{"formula": "one Ta atom on suspended single-layer 1H-MoS2 with one O substituting for S on the upper side", "case": "adsorbed from above, 81-atom sheet supercell", "xc": "r2SCAN+rVV10", "highest filled level relative to the vacuum (on the atom's side) [eV]": -4.68, "lowest empty level relative to the vacuum (on the atom's side) [eV]": -4.34}
{"formula": "single aluminum adatom on an unsupported perfect monolayer of h-BN", "case": "as-landed position, N_sheet = 72 with PBC", "xc": "HSE06+rVV10 on r2SCAN+rVV10 geometries", "highest filled level relative to the vacuum (on the atom's side) [eV]": -3.33, "lowest empty level relative to the vacuum (on the atom's side) [eV]": -2.25}
{"formula": "one Ni adatom on freestanding perfect h-BN monolayer with the in-plane lattice expanded by 2% biaxially", "case": "as-landed position, N_sheet = 72 with PBC", "xc": "r2SCAN+rVV10", "highest filled level relative to the vacuum (on the atom's side) [eV]": -4.16, "lowest empty level relative to the vacuum (on the atom's side) [eV]": -2.61}
{"formula": "one Zn atom on free-standing monolayer 1T-SnS2 with two S vacancies, one in each face and as close as they can be", "case": "where it lands, in a periodic sheet of 46 atoms", "xc": "r2SCAN+rVV10", "highest filled level relative to the vacuum (on the atom's side) [eV]": -5.98, "lowest empty level relative to the vacuum (on the atom's side) [eV]": -4.96}
{"formula": "Sb adatom on freestanding h-BN (monolayer) with a Stone-Wales bond-rotation defect", "case": "adsorbed from above, 72-atom sheet supercell", "xc": "r2SCAN+rVV10", "remark": "the atom heals the defect", "highest filled level relative to the vacuum (on the atom's side) [eV]": -4.06, "lowest empty level relative to the vacuum (on the atom's side) [eV]": -3.32}
{"formula": "one W atom on free-standing monolayer 1H-WS2 with one W vacancy", "case": "where it lands, in a periodic sheet of 80 atoms", "xc": "HSE06+rVV10 on r2SCAN+rVV10 geometries", "highest filled level relative to the vacuum (on the atom's side) [eV]": -6.19, "lowest empty level relative to the vacuum (on the atom's side) [eV]": -3.83}
{"formula": "single Ta atom on freestanding pristine monolayer 1T-PtS2", "case": "as-landed position, N_sheet = 48 with PBC", "xc": "r2SCAN+rVV10", "remark": "the spin state depends on the k-mesh", "highest filled level relative to the vacuum (on the atom's side) [eV]": -5.28, "lowest empty level relative to the vacuum (on the atom's side) [eV]": -4.94}
{"formula": "free-standing pristine monolayer 1H-WS2", "xc": "r2SCAN+rVV10", "highest filled level relative to the vacuum [eV]": -5.95, "lowest empty level relative to the vacuum [eV]": -3.98}
{"formula": "h-BN monolayer, free-standing, with a 21.8° tilt grain boundary of 5- and 7-membered rings with like-atom B-B bonds, and one In atom", "case": "adsorbed from above, 96-atom sheet supercell", "xc": "r2SCAN+rVV10", "remark": "the cell has a second, opposite boundary", "highest filled level relative to the vacuum (on the atom's side) [eV]": -3.34, "lowest empty level relative to the vacuum (on the atom's side) [eV]": -2.36}
{"formula": "one Ti adatom on free-standing monolayer h-BN with a four-atom hole (one N and its three neighbours) whose 6 rim atoms are replaced by O", "case": "as-landed position, N_sheet = 68 with PBC", "xc": "HSE06+rVV10 on r2SCAN+rVV10 geometries", "highest filled level relative to the vacuum (on the atom's side) [eV]": -3.12, "lowest empty level relative to the vacuum (on the atom's side) [eV]": -1.32}
{"formula": "single In atom on free-standing monolayer 1H-MoSe2 with a V_MoSe3 vacancy complex (one Mo and three neighbouring Se, cut from the upper face)", "case": "adsorbed from above, 77-atom sheet supercell", "xc": "HSE06+rVV10 on r2SCAN+rVV10 geometries", "highest filled level relative to the vacuum (on the atom's side) [eV]": -5.42, "lowest empty level relative to the vacuum (on the atom's side) [eV]": -4.38}
{"formula": "one Li atom on a free-standing octahedral (1T) SnS2 monolayer missing one S atom from its upper face", "case": "adsorbed from above, 47-atom sheet supercell", "xc": "HSE06+rVV10 on r2SCAN+rVV10 geometries", "highest filled level relative to the vacuum (on the atom's side) [eV]": -5.28, "lowest empty level relative to the vacuum (on the atom's side) [eV]": -4.65}
{"formula": "one Fe atom on a free-standing trigonal-prismatic (1H) MoSe2 monolayer with two adjacent Se top-bottom pairs missing", "case": "as-landed position, N_sheet = 77 with PBC", "xc": "HSE06+rVV10 on r2SCAN+rVV10 geometries", "highest filled level relative to the vacuum (on the atom's side) [eV]": -5.47, "lowest empty level relative to the vacuum (on the atom's side) [eV]": -4.51}
{"formula": "single Mo atom on freestanding pristine monolayer 1T-PtSe2", "case": "as-landed position, N_sheet = 48 with PBC", "xc": "r2SCAN+rVV10", "remark": "the spin state depends on the k-mesh", "highest filled level relative to the vacuum (on the atom's side) [eV]": -4.66, "lowest empty level relative to the vacuum (on the atom's side) [eV]": -4.25}
{"formula": "one W adatom on freestanding perfect h-BN monolayer with the in-plane lattice expanded by 2% biaxially", "case": "as-landed position, N_sheet = 72 with PBC", "xc": "r2SCAN+rVV10", "highest filled level relative to the vacuum (on the atom's side) [eV]": -3.84, "lowest empty level relative to the vacuum (on the atom's side) [eV]": -1.99}
{"formula": "one Cr atom on a perfect InSe monolayer without a substrate", "case": "as-landed position, N_sheet = 64 with PBC", "xc": "HSE06+rVV10 on r2SCAN+rVV10 geometries", "highest filled level relative to the vacuum (on the atom's side) [eV]": -5.37, "lowest empty level relative to the vacuum (on the atom's side) [eV]": -4.03}
{"formula": "single Mg atom on freestanding pristine monolayer 1T-PtSe2", "case": "as-landed position, N_sheet = 48 with PBC", "xc": "r2SCAN+rVV10", "highest filled level relative to the vacuum (on the atom's side) [eV]": -4.69, "lowest empty level relative to the vacuum (on the atom's side) [eV]": -3.91}
{"formula": "Rh adatom on freestanding h-BN (monolayer) with a Stone-Wales bond-rotation defect", "case": "adsorbed from above, 72-atom sheet supercell", "xc": "r2SCAN+rVV10", "remark": "the atom heals the defect", "highest filled level relative to the vacuum (on the atom's side) [eV]": -4.61, "lowest empty level relative to the vacuum (on the atom's side) [eV]": -3.24}
{"formula": "free-standing defect-free H-phase WSe2 monolayer with one Al adatom, at 4% biaxial tensile strain", "case": "as-landed position, N_sheet = 81 with PBC", "xc": "r2SCAN+rVV10", "remark": "the spin state depends on the k-mesh", "highest filled level relative to the vacuum (on the atom's side) [eV]": -4.25, "lowest empty level relative to the vacuum (on the atom's side) [eV]": -4.15}
{"formula": "single Ag atom on free-standing monolayer 1H-WSe2 with a V_WSe3 vacancy complex (one W and three neighbouring Se, cut from the upper face)", "case": "adsorbed from above, 77-atom sheet supercell", "xc": "HSE06+rVV10 on r2SCAN+rVV10 geometries", "highest filled level relative to the vacuum (on the atom's side) [eV]": -5.14, "lowest empty level relative to the vacuum (on the atom's side) [eV]": -4.41}
{"formula": "Na adatom on freestanding h-BN (monolayer) with a Stone-Wales bond-rotation defect", "case": "adsorbed from above, 72-atom sheet supercell", "xc": "HSE06+rVV10 on r2SCAN+rVV10 geometries", "remark": "the atom heals the defect", "highest filled level relative to the vacuum (on the atom's side) [eV]": -3.21, "lowest empty level relative to the vacuum (on the atom's side) [eV]": -1.84}
{"formula": "lone gallium atom on a free-standing one-layer 1H-WSe2 membrane with one vacant Se column (two Se atoms missing)", "case": "as-landed position, N_sheet = 79 with PBC", "xc": "HSE06+rVV10 on r2SCAN+rVV10 geometries", "highest filled level relative to the vacuum (on the atom's side) [eV]": -4.95, "lowest empty level relative to the vacuum (on the atom's side) [eV]": -4.15}
{"formula": "one Ru adatom on freestanding perfect h-BN monolayer with the in-plane lattice expanded by 6% biaxially", "case": "as-landed position, N_sheet = 72 with PBC", "xc": "HSE06+rVV10 on r2SCAN+rVV10 geometries", "highest filled level relative to the vacuum (on the atom's side) [eV]": -5.12, "lowest empty level relative to the vacuum (on the atom's side) [eV]": -2.57}
{"formula": "one Cr atom on free-standing pristine monolayer h-BN, at 6% biaxial tension", "case": "where it lands, in a periodic sheet of 72 atoms", "xc": "HSE06+rVV10 on r2SCAN+rVV10 geometries", "highest filled level relative to the vacuum (on the atom's side) [eV]": -3.96, "lowest empty level relative to the vacuum (on the atom's side) [eV]": -1.73}
{"formula": "free-standing defect-free H-phase WSe2 monolayer with one Ir adatom, at 4% biaxial tensile strain", "case": "as-landed position, N_sheet = 81 with PBC", "xc": "HSE06+rVV10 on r2SCAN+rVV10 geometries", "highest filled level relative to the vacuum (on the atom's side) [eV]": -5.37, "lowest empty level relative to the vacuum (on the atom's side) [eV]": -4.29}
{"formula": "isolated W atom on defective free-standing ML 1H-MoSe2 (one V_Se, upper Se sublayer)", "case": "adsorbed from above, 80-atom sheet supercell", "xc": "HSE06+rVV10 on r2SCAN+rVV10 geometries", "highest filled level relative to the vacuum (on the atom's side) [eV]": -5.36, "lowest empty level relative to the vacuum (on the atom's side) [eV]": -4.23}
{"formula": "one W atom on free-standing monolayer 1H-MoTe2 with O in place of one Te of the upper face", "case": "where it lands from above, in a periodic sheet of 63 atoms", "xc": "r2SCAN+rVV10", "highest filled level relative to the vacuum (on the atom's side) [eV]": -4.80, "lowest empty level relative to the vacuum (on the atom's side) [eV]": -4.15}
{"formula": "one Ir atom on a free-standing octahedral (1T) HfSe2 monolayer missing one Se atom from its upper face", "case": "adsorbed from above, 47-atom sheet supercell", "xc": "HSE06+rVV10 on r2SCAN+rVV10 geometries", "remark": "the spin state depends on the k-mesh", "highest filled level relative to the vacuum (on the atom's side) [eV]": -6.13, "lowest empty level relative to the vacuum (on the atom's side) [eV]": -5.94}
{"formula": "h-BN monolayer, free-standing, with a 21.8° tilt grain boundary of 5- and 7-membered rings with like-atom B-B bonds, and one Mn atom", "case": "adsorbed from above, 96-atom sheet supercell", "xc": "r2SCAN+rVV10", "remark": "the cell has a second, opposite boundary", "highest filled level relative to the vacuum (on the atom's side) [eV]": -3.77, "lowest empty level relative to the vacuum (on the atom's side) [eV]": -2.45}
{"formula": "single Ir atom on suspended monolayer h-BN with a B monovacancy, 2% biaxial tension applied", "case": "as-landed position, N_sheet = 71 with PBC", "xc": "r2SCAN+rVV10", "highest filled level relative to the vacuum (on the atom's side) [eV]": -5.04, "lowest empty level relative to the vacuum (on the atom's side) [eV]": -2.70}
{"formula": "one Bi atom on a free-standing trigonal-prismatic (1H) WSe2 monolayer with two adjacent Se top-bottom pairs missing", "case": "as-landed position, N_sheet = 77 with PBC", "xc": "HSE06+rVV10 on r2SCAN+rVV10 geometries", "highest filled level relative to the vacuum (on the atom's side) [eV]": -5.30, "lowest empty level relative to the vacuum (on the atom's side) [eV]": -4.67}
{"formula": "one K atom on free-standing pristine monolayer 1T-HfS2", "case": "where it lands, in a periodic sheet of 48 atoms", "xc": "r2SCAN+rVV10", "remark": "the spin state depends on the k-mesh", "highest filled level relative to the vacuum (on the atom's side) [eV]": -3.94, "lowest empty level relative to the vacuum (on the atom's side) [eV]": -3.87}